HSE06 predicts that ordered Mg0.5Zn0.5S (space group #33) has a computed band gap of 4.0 eV.

HSE06 gives Rb2Ca(TeO3)2 (space group #166) a computed band gap of 5.0 eV.

HSE06 gives Pt3Se4 (space group R-3m) a computed band gap of 0.0 eV.

HSE06 predicts that Ag5Se3 (space group #2) has a computed band gap of 0.0 eV.

r²SCAN+rVV10 gives calcium titanium silicate (CaTiSiO5) (space group #15) a computed band gap of 3.5 eV.

r2SCAN predicts that CaMg5 (space group #189) has a computed band gap of 0.0 eV.

HSE06 gives Pb3Ga3TaSi2O14 (space group #150) a computed band gap of 4.4 eV.

HSE06 gives sodium aluminum carbonate hydroxide (NaAl(CO3)(OH)2) (space group #74) a computed band gap of 7.1 eV.